DFT results

Calculations on a rearranged form of amorphous Si3N4 with NH2 and NH, after replacing 0.9 NH2 per nm² by Br (1.16 nm² cell) with r2SCAN+rVV10 (remark: one patch of a glass that a learned potential made; the starting surface has a lower form) yield a change in the vacuum level from the unmodified surface, with potentials aligned deep in the slab of 0.24 eV.
With HSE06 on r2SCAN geometries, we obtain for an O atom (bonded to 1 Ga and 2 Zn; to 1 Ga and 3 Zn without the defect; 3.07 Å from the defect) at an O vacancy (charge +2; the missing O was bonded to 1 Ga and 3 Zn; nearest metals Ga at 2.2 Å, Zn at 2.7 Å, Zn at 2.8 Å, Zn at 2.8 Å and Zn at 3.1 Å) in Ga-Zn-O in the amorphous phase (Ga:Zn at. ratio 1:1) (remark: such values missed their lab check; a learned potential made the glass; includes a lasting rearrangement of the glass) an electric quadrupole coupling constant C_Q of the O-17 nucleus of 4.26 MHz.
Calculations on Cl substituting for Si at the coincidence interface of Pnma NiSi(010) with Ta-terminated WC-type TaN(0001) (one solute atom per 1.42 nm², matched at 5:19 surface cells, rotated by 7.4°, TaN strained by 3.5% and -3%) with RPBE (remark: the same calculation in r2SCAN missed its lab check; an idealized interface, with no sites tried inside the TaN; the conductor would break within itself first) yield a Rice-Wang change in cleavage work per impurity atom (negative when embrittling), impurity left on the NiSi side of the cleaved interface of -2.92 eV.
Calculations on Ni on C's site in C (space group Fd-3m) (charge 0, spin 1, about C3v symmetry, nucleus: C with 4 C at 1.52 to 1.55 Å, 3.91 Å from the atom with the most spin, mean of 6 alike) with DD-PBE0 on HSE06 geometries yield a ¹³C Fermi contact term a of 12.2 MHz, an anisotropic ¹³C HFC A_aniso (A∥ = A_iso + 2A_aniso) of 1.76 MHz and a net spin within the atom's Voronoi cell of 0.025 electrons.
Calculations on an O atom (bonded to 1 Ga and 3 Zn; 3.46 Å from the defect) at an O vacancy with one H 2.5 Å away (charge -1; as H on metal; the missing O was bonded to 2 Ga and 2 Zn; the metals nearest to the vacant site are Zn at 1.6 Å, Ga at 2.1 Å, Ga at 2.2 Å, Zn at 2.4 Å and Ga at 3.6 Å) in Ga-Zn-O in the amorphous phase (Ga:Zn at. ratio 2:1) with DFT-r2SCAN (remark: not checked against measurements; a learned potential made the glass; metals trap two of the electrons; without the cell's charged background, about 0.2 eV higher per unit of positive charge; with the core hole its sign may differ) yield an initial-state chemical shift of the O 1s binding energy from its mean in the defect-free film of -0.33 eV and an initial-state contribution to the O 1s binding energy shift, referenced to the same atom with no defect present of -0.45 eV.
With r2SCAN+rVV10//rev-vdW-DF2, we obtain for the reaction Ti(CH3)Cl3* → TiCl3* + CH3* on Si/Ti-terminated Ti5Si3(0001) (remark: the same calculation in rev-vdW-DF2 missed its lab check; a stray imaginary mode, so a lower structure may lie near; run without spin, with rev-vdW-DF2's change with spin added; the program warned about an electronic state; it probably has a faster way to split) a transition-state energy relative to the gas-phase reactant of -2.74 eV.
With PBEsol ΔSCF on r2SCAN geometries, we obtain for Ga on Sb's site in zinc-blende GaSb (space group F-43m) (charge -2, atom: Ga with 4 Ga at 2.42 to 2.43 Å, part of the defect) (remark: such values missed their lab check, which had only other elements; one k-point can split like atoms by about 0.3 eV) a binding-energy shift of the Ga 2p photoemission peak from its position in the defect-free material of -1.48 eV.
With r2SCAN+rVV10//rev-vdW-DF2, we obtain for N2_ad → 2 N_ad on Ir(100) (remark: the same calculation in rev-vdW-DF2 missed its lab check) a forward activation barrier from the adsorbed reactant of 1.22 eV and a transition-state energy relative to the gas-phase reactant of 0.40 eV.
With PBE0-D3(BJ)//ωB97X-D3(BJ), we obtain for the gas-phase conversion of MoF5 to Mo(SiCl3)F4 via silylation by SiHCl3 with release of HF (remark: not checked against measurements) a 298 K reaction enthalpy of 67.3 kJ mol⁻¹.
Calculations on Mn incorporated on the Zn sublattice (Mn_Zn) in ordered ZnSe0.25S0.75 (space group P-43m, #215) (ordered alloy) with r2SCAN with HSE06 band edges (remark: a further charge may be stable; this method missed its lab check) yield a max. stable charge state q of 1 e and a lowest stable defect charge state of 0.00 e.
Calculations on C incorporated on the O sublattice (C_O) in hexagonal La2O3 (N↑ − N↓ equivalent to 0 μB at q = +4 and 1 μB at q = +3, higher-lying local minimum at q = +4) with DD-r2SCAN (remark: one charge is never the lowest (negative U); such values missed their lab check) yield a vertical emission energy for recombination of a conduction band electron with the defect in charge state +4 of 1.63 eV and a vertical optical transition energy for electron ionization at q = +3 of 4.34 eV.
With r2SCAN molecular dynamics, we obtain for the recoil ejection of HfF from the surface of reconstructed bare monoclinic HfO2(001) with O then replaced by 2 F at 11.4 per nm² (kick along the outward surface normal applied to HfF as a unit, bridging ligands included, 2 Hf-O, 4 Hf-F and 1 F-Hf surface bonds, Hf 1.22 Å beneath the topmost atom, 1.06 nm² supercell, T = 0 K) (remark: not checked against measurements) an estimated kinetic energy of outward center-of-mass motion of escaped HfF4 for a recoil of 21.6 eV of 2.69 eV, an estimated kinetic energy of outward center-of-mass motion of escaped HfF4 for a recoil of 24.45 eV of 4.66 eV and an estimated kinetic energy of outward center-of-mass motion of escaped HfF4 for a recoil of 31.57 eV of 13.75 eV.
With DFT-PBEsol, we obtain for randomly distributed substitutional Al on Si sites in NiSi (space group Pnma, #62) (c = 6.2/100 per lattice site, or 12% relative to Si sites only) a typical nearest-neighbor distance d(Al–Al) of 3.15 Å, a typical nearest-neighbor distance from Al to Si of 2.68 Å, a typical nearest-neighbor distance from Al to Ni of 2.37 Å, a typical nearest-neighbor distance d(Si–Si) of 2.64 Å, a typical nearest-neighbor distance from Si to Ni of 2.27 Å and a typical nearest-neighbor distance d(Ni–Ni) of 2.62 Å.
With DFT-r2SCAN, we obtain for R3m InGaZnO4 with 11.1% of the Ga atoms replaced by P (1.4×10²¹ cm⁻³) (crystalline, separate Ga and Zn layers, periodic dopants (q = 0, site sym. m), undoped r2SCAN cell, w/o SOC) (remark: not checked against measurements; another form is close in energy, and other methods may prefer it) a M_rms·V_cell for dopant scattering of electrons (q = 0.73 Å⁻¹, states 1.51 eV from E_c) of 7 eV Å³.
With PBEsol + Kubo-Greenwood, we obtain for randomly distributed substitutional Ar on Sc sites in Al3Sc (space group Pm-3m, #221) (concentration 23% on the scandium sublattice, 5.8 per 100 sites overall, frozen ions, orientationally averaged) (remark: over 15% unsure, as the sampled cells differ; many defects may have changed form on relaxing) a ρ_0 of 72.0 μΩ·cm and a residual resistivity per unit defect concentration of 12 μΩ cm per % of sites.
Calculations on diffusion of the Ti self-interstitial along the coincidence interface of C54 TiSi2(001) with bcc Ta(110) (matched at 6:15 surface cells, rotated by 10.7°, Ta strained by 1.6% and 0.2%, with a the shortest axis and c the longest) with RPBE (remark: the same calculation in r2SCAN missed its lab check; an idealized interface; a path might leave an antisite behind) yield a migration barrier in the easiest direction minus the bulk's, plus the segregation energy of -1.38 eV.
With RPBE on rescaled r2SCAN geometries, we obtain for a freestanding [100]-oriented nanowire, 2.04 nm in diameter, of Ta (space group Im-3m, #229) (60 atoms/cell, 300 K, I ∥ wire axis) (remark: not checked against measurements) a ballistic Landauer conductance of 54.4 G₀, a ballistic conductance normalised to cross-sectional area of 1.26 ×10¹⁵ S/m², a ballistic conductance per area normalized to the bulk value of 0.724 and a σ/σ_bulk (same constant τ) of 0.548.
Calculations on the aqueous-phase hydrolysis of the Si-O linkage by water in the Si(OH)2F-OSi(OH)3 cluster representing SiO2 (in neat water with 6 additional explicit waters, associative route) with r2SCAN-D4/SMD//B3LYP-D4 (remark: this method missed its lab check; the change with temperature is unreliable) yield a log10 of the pseudo-first-order Eyring rate constant per bond in s⁻¹ at 80 °C in pure water of 5.8 and a log10 of the pseudo-first-order Eyring rate constant per bond in s⁻¹ at 160 °C in pure water of 5.4.
Calculations on an O atom (bonded to 1 In, 1 Ga and 1 Zn at 1.85 to 2.10 Å) (the lower in coupling of 2 such) in amorphous oxide with a metal composition of In:Ga:Zn = 1:1:2 (undefected host, quenched structure no. 7) with HSE06 on r2SCAN geometries (remark: such values missed their lab check; a learned potential made the glass) yield an electric quadrupole coupling constant C_Q of the O-17 nucleus of 5.46 MHz.
With PBEsol on r2SCAN geometries, we obtain for Sn interstitial in a-Ni60Nb40 (relaxation started from the biggest holes in the network, averaged over sites) (remark: not checked against measurements; a learned potential made the glass; other atoms move most in some hops) an E_sol at the TS of the minimum-barrier hop (vs. bulk Sn) of 1.95 eV.
Calculations on the SiF3-NHSiH3 + H2O reaction in aqueous solution (Si–N cleavage, silicon nitride cluster model) (microsolvated with 1 extra H2O, in neat H2O, associative (via adduct)) with ωB97M-V/C-PCM//B3LYP-D4 (remark: this method missed its lab check; the change with temperature is unreliable; ωB97M-V's Si-N barriers are far below those from measured etch rates) yield a log10 of the pseudo-first-order Eyring rate constant per bond in s⁻¹ at 80 °C in pure water of 1.5 and a log10 of the pseudo-first-order Eyring rate constant per bond in s⁻¹ at 160 °C in pure water of 2.0.
With PBEsol on r2SCAN geometries, we obtain for V solute in Al2Pt (space group Fm-3m, #225) (element-rich limits at μ_i = μ_i(pure element) or where a vacancy formation energy reaches zero, other compounds neglected) (remark: the same calculation in r2SCAN missed its lab check) an activation energy for Al-vacancy-mediated diffusion at equilibrium under Pt-rich conditions, referenced to the most stable site of 2.18 eV and an equilibrium activation energy for diffusion by the Al vacancy mechanism, relative to its most stable site (Al-rich limit) of 3.48 eV.
Calculations on Re incorporated on the Hf sublattice (Re_Hf) in ordered Hf0.5Zr0.5O2 (space group P-1, #2) (alloy with ordered site occupancies, growth conditions best suited to forming the defect, μ_Re − μ_Re(elemental) = 0 eV, μ_Hf − μ_Hf(elemental) = -6.48 eV) with r2SCAN with HSE06 band edges (remark: not checked against measurements) yield a formation energy at the VBM for charge state -3 of 15.42 eV and a defect formation energy at mid-gap of 1.06 eV.
With HSE06 on r2SCAN geometries, we obtain for an O atom (bonded to 4 Ga; to 3 Ga without the defect; 2.88 Å from the defect) at an O vacancy holding two H (charge +2; as one H on metal and a hydroxyl; the missing O was bonded to 3 Ga; nearest metals Ga at 1.8 Å, Ga at 1.8 Å, Ga at 2.3 Å, Ga at 2.9 Å and Ga at 3.3 Å) in amorphous Ga2O3 (a-Ga2O3) (remark: such values missed their lab check; a learned potential made the glass) an electric quadrupole coupling constant C_Q of the O-17 nucleus of -3.40 MHz.
Calculations on Co incorporated on the Ti sublattice (Co_Ti) in anatase O2Ti (q = -2, S = 3/2, approximately C2 symmetry) with PBEsol on HSE06 geometries (remark: another electronic state than HSE06's) yield a N↑ − N↓ summed over all Co atoms of 2.58 electrons, a N↑ − N↓ summed over all O atoms of 0.41 electrons and a N↑ − N↓ summed over all Ti atoms of 0.01 electrons.
Calculations on the O–Nb complex (O_Se–Nb_W) in 2H-Se2W (2H polytype, at the measured lattice, charge -1, Cs symmetry, local vibrational mode: the 2nd highest of 5) with DFT-r2SCAN yield an isotopic shift in harmonic frequency when the defect's ¹⁶O is replaced by ¹⁸O of -26.8 1/cm.
Calculations on the recoil ejection of SiCl from the surface of clean Si(100)-p(2×2) buckled-dimer surface after addition of 1.7 HCl per nm² (single 9.443 eV recoil event, entire SiCl fragment knocked perpendicularly away from the surface, initially held by 3 Si–Si bonds with its Si atom 1.94 Å lower than the highest atom, lateral cell area 1.18 nm², 0 K) with r2SCAN molecular dynamics yield a sum of the sphere-projected local magnetic moments on the SiCl at 9.75 fs of 0.00 μ_B, a sum of the sphere-projected local magnetic moments on the SiCl at 20.26 fs of 0.00 μ_B, a sum of the sphere-projected local magnetic moments on the SiCl at 33.87 fs of 0.00 μ_B, a sum of the sphere-projected local magnetic moments on the SiCl at 49.2 fs of 0.00 μ_B, a sum of the sphere-projected local magnetic moments on the SiCl at 66.8 fs of 0.00 μ_B and a sum of the sphere-projected local magnetic moments on the SiCl at 91 fs of 0.00 μ_B.
Calculations on the vacancy–Bi complex (V_Ge–Bi_Ge) in diamond-cubic Ge (at the measured lattice, charge -2, spin 1/2, about Cs symmetry, nucleus: Ge with 4 Ge at 2.46 to 2.52 Å, 2.52 Å from the atom with the most spin, mean of 2 alike) with r2SCAN on HSE06 geometries (remark: probably depends on the cell's size; sensitive to the k-mesh) yield a net spin within the atom's Voronoi cell of 0.052 electrons.
Calculations on the post-reactive complex for InCl3 + SiF4 → InCl2F + SiClF3 (ligand exchange, gas phase) (singlet spin state) with ωB97X-D3(BJ) yield an entropy difference ΔS vs. free reactants (298 K, 1 bar) of -126.5 J/(mol K), an In–F distance for the extra bond between the two reactants of 2.41 Å, an order of the additional indium-fluorine bond between the two reacting species from Mayer analysis of 0.12 and a Σq_Hirshfeld (atoms of reactant 1) of 0.20 e.
Calculations on GaSb (F-43m) with Ge on 3.12% of the Ga sites (5.5×10²⁰ cm⁻³) (periodic array of neutral dopants, at the undoped r2SCAN+rVV10 lattice, no spin-orbit coupling) with TASK on r2SCAN geometries (remark: not checked against measurements) yield a rigid-band Fermi level above the CBM of the pristine host at the same electron density of 0.546 eV and a D(E_F) for rigid bands of the pure host at matched electron density of 2.8e+21 per eV per cm³.
Calculations on the O–Mg complex (O_P–Mg_Ga) in zinc blende GaP (most favourable atomic arrangement for each defect charge) with DFT-HSE06 (remark: not checked against measurements) yield a defect level E(-1/-2) − E_v, hydrostatic strain with ΔV/V₀ = -1.5% of 1.834 eV, a defect level E(-1/-2) − E_v, hydrostatic strain with ΔV/V₀ = +1.5% of 1.851 eV, an E_v-referenced -1/-2 charge-state transition energy at -2% biaxial strain in the (001) plane, most favourable orientation of 1.679 eV, an E_v-referenced -1/-2 charge-state transition energy at +2% biaxial strain in the (001) plane, most favourable orientation of 1.683 eV, a (-1/-2) charge transition level above the VBM at -1% strain under uniaxial stress along [110], most favorable defect orientation of 1.770 eV and a (-1/-2) charge transition level above the VBM at +1% strain under uniaxial stress along [110], most favorable defect orientation of 1.792 eV.
Calculations on the reaction HCl* → Cl* + H* on Ru/Si-terminated CsCl-type RuSi(110) precovered with 8.2 Cl per nm² (supercell area of 0.97 nm²) with harmonic transition-state theory on optB88-vdW//rev-vdW-DF2 (remark: the same calculation in rev-vdW-DF2 missed its lab check on clean surfaces' barriers; the layer has a lower arrangement that the search missed; the surface itself rearranges; the layer rearranges into a higher form than its reference, and a lower one may exist; the search may have missed a lower arrangement of the layer) yield a log₁₀ of the reaction probability per gas-surface collision at 300 °C, without blocking by the layer of -4.7.